We ran r2SCAN + transition-state theory with r2SCAN vibrations on Al$_3$Hf [I4/mmm] (stoichiometric composition, Strukturbericht D0_22) (remark: this method missed its lab check on diffusion in compounds; a lower path may exist) and found that its Arrhenius activation energy of the c-axis mass-transport diffusion coefficient of Al (not the tracer coefficient) at 300 °C is 2.36 eV, its log10 of the mass-transport (non-tracer) diffusion coefficient of Al along the c axis in cm²/s at 100 °C is -33.1, its log10 of the mass-transport (non-tracer) diffusion coefficient of Al along the c axis in cm²/s at 300 °C is -22.0, its log10 of the mass-transport (non-tracer) diffusion coefficient of Al along the c axis in cm²/s at 400 °C is -18.9, its c-axis diffusion prefactor D$_0$ for net mass transport of Al (non-tracer) is 0.06 cm²/s and its activation volume for net-transport (non-tracer) diffusion of Al along the c axis is 0.39 atomic volumes.